Simulation summary

- Si substituting for Ni in amorphous Ni60Nb40, site-averaged: r2SCAN (remark: this method missed its lab check; a learned potential made the glass; only 2 sites gave a value; sites were chosen for an easy hop of the host's atom) ΔQ relative to Ni self-diffusion (ΔEm − Eb, vacancy mechanism, Eb > 0 for attraction) -0.12 eV
- B on Ni's site in amorphous Ni50Ta50, mean over sites: r2SCAN (remark: this method missed its lab check; a learned potential made the glass; only 2 sites gave a value; sites were chosen for an easy hop of the host's atom) ΔQ relative to Ni self-diffusion (ΔEm − Eb, vacancy mechanism, Eb > 0 for attraction) -0.54 eV
- Pd substituting for Ni in amorphous Ni55W45, site-averaged: RPBE on r2SCAN geometries (remark: the same calculation in r2SCAN missed its lab check; a learned potential made the glass; some hops end in hardly any well; only 2 sites gave a value; sites were chosen for an easy hop of the host's atom) ΔQ relative to Ni self-diffusion (ΔEm − Eb, vacancy mechanism, Eb > 0 for attraction) -0.09 eV
- Ag substituting for Ni in amorphous Ni50Ta50, site-averaged: r2SCAN (remark: this method missed its lab check; a learned potential made the glass; only 2 sites gave a value; sites were chosen for an easy hop of the host's atom) ΔQ relative to Ni self-diffusion (ΔEm − Eb, vacancy mechanism, Eb > 0 for attraction) -0.32 eV
- Ta substituting for Ni in amorphous Ni55W45, site-averaged: RPBE on r2SCAN geometries (remark: the same calculation in r2SCAN missed its lab check; a learned potential made the glass; only 1 site gave a value; sites were chosen for an easy hop of the host's atom) ΔQ relative to Ni self-diffusion (ΔEm − Eb, vacancy mechanism, Eb > 0 for attraction) -0.81 eV
- Nb substituting for Ni in amorphous Ni50Ta50, site-averaged: PBEsol on r2SCAN geometries (remark: the same calculation in r2SCAN missed its lab check; a learned potential made the glass; some hops end in hardly any well; only 1 site gave a value; sites were chosen for an easy hop of the host's atom) ΔQ relative to Ni self-diffusion (ΔEm − Eb, vacancy mechanism, Eb > 0 for attraction) 0.50 eV